DFT (PBE) gives the (100) surface of Sn (tin) (Imma) (11.5 Å thick film) a work function of 3.96 eV. Measurements on Sn (I41/amd) find a work function of 4.4 eV ((100) face).